## Mo2Ru (I4/mmm, No. 139), keeping the Ta2Ru lattice
PET-MAD-S 1.6 (machine-learned potential) results
remark: without LO-TO splitting
highest-frequency Γ mode without LO–TO splitting: 241 cm-1

## Na2AcYTeS3 (Pm, No. 6)
PBEsol results
average ε_∞: 5.971
zero-frequency electronic refractive index (directional average): 2.443

## HfSi5C6 (R3, No. 146), (0001)-plane biaxial strain: -3%
DSH results
computed E_g (direct): 3.188 eV

## Ra3SrS4 (Cmmm, No. 65)
r2SCAN results
wavenumber of the lowest-lying optical phonon at the Brillouin zone centre (negative if imaginary): 49.11 cm-1
average ε_∞: 4.293
zero-frequency electronic refractive index (directional average): 2.072

## ZnAl2O4 spinel
AM05 results
remark: doubtful: it includes the strain energy of another functional's geometry
formation energy from the elements: -2.56 eV/atom
experimental value: formation enthalpy = -2067 kJ/mol (cubic)

## Mg3Hg3S4Se2 (P3m1, No. 156)
PBEsol results
volume per atom: 25.1 Å^3/atom

## VGaO3 (R-3, No. 148)
HSE06 results
computed band gap: 2.52 eV

## zinc blende CdS, sheared by +3% between the [110] and [001] axes
GW (G0W0@r2SCAN) results
computed band gap: 2.17 eV
experimental value: unstrained CdS (zincblende, F-43m): band gap = 2.4 eV (300 K, direct)

## Ti6P (P-31m, No. 162)
PET-OMAD-S (machine-learned potential) results
remark: without LO-TO splitting
highest-frequency Γ mode without LO–TO splitting: 492 cm-1

## PbCaF4 (I41/amd)
PET-MAD-S 1.6 (machine-learned potential) results
volume per atom: 15.4 Å^3/atom

## Ca2MgZn3 (R-3m, No. 166)
r2SCAN+D3(BJ)-ATM results
density of states within about 0.2 eV of the Fermi energy: 0.543 states/eV per atom

## MgSn2S3 (I4/mmm, No. 139)
PET-OMAD-S (machine-learned potential) results
remark: without LO-TO splitting
highest-frequency Γ mode without LO–TO splitting: 320 cm-1

## Pt3In (P63/mmc)
PBEsol results
phonon-induced electrical resistivity parallel to the basal plane at 300 K: 43.52 micro-ohm cm
e-ph resistivity at 300 K (I ∥ c): 20.13 micro-ohm cm
λ_ep: 0.410
conduction-electron mean free path at 300 K: 4.530 nm

## Ga2Al2AsSb3 (P3m1), +1% biaxial strain in the (11-20) plane
PET-MAD-S 1.6 (machine-learned potential) results
volume per atom: 28.1 Å^3/atom

## dolomite-type BaB2SnO6, (0001)-plane biaxial strain: -1%
r2SCAN+SOC results
computed E_g (direct): 4.928 eV

## TaAu (Cmme), at 5 GPa
r2SCAN+SOC results
density of states within about 0.2 eV of the Fermi energy: 0.674 states/eV per atom
avg. Fermi velocity v_F: 4.931 10⁵ m/s

## Pd5PtAg2 (P2/m, No. 10)
EAM (force field) results
volume per atom: 15.2 Å^3/atom

## MgAs3P (Pc)
HSE06 results
calculated density: 4.138 g/cm^3
average nearest-neighbor distance: 2.398 Å
cell length a: 5.332 Å
cell parameter along the b axis: 5.373 Å
c lattice constant: 7.928 Å
lattice parameter β (conventional cell): 98.33 deg

## ScBiO3 (Cc), +1.5% biaxial strain in the (001) plane
PBEsol results
longest center-to-vertex distance in the Bi coordination polyhedron: 2.492 Å
ε_zz (z normal to the (001) plane): -0.983 %

## GaVO4 (Cmcm, No. 63)
PBEsol results
wavenumber of the lowest-lying optical phonon at the Brillouin zone centre (negative if imaginary): 148.9 cm-1
average ε_∞: 4.454
mean κ_lat (T = 300 K): 11.75 W/m-K
directionally averaged lattice thermal conductivity at 300 K without isotope scattering: 11.81 W/m-K
zero-frequency electronic refractive index (directional average): 2.110

## YTlTe2 (R-3m, No. 166)
rVV10 results
computed band gap: 0.60 eV

## Ti6Cd2Cu (Fmmm, No. 69), +0.75% uniaxial strain parallel to [010]
PBEsol results
density of states within about 0.2 eV of the Fermi energy: 0.839 states/eV per atom
strain energy: 0.106 meV/atom
axial stress under uniaxial loading (tensile positive): 0.246 GPa

## PtZn2 (P-3m1)
RPA@PBEsol results
remark: doubtful: it includes the strain energy of another functional's geometry
formation energy from the elements: -0.27 eV/atom

## Zn4Hf3SnO12 (P-1)
r2SCAN+D3(BJ) results
average electron effective mass: 0.32 m_0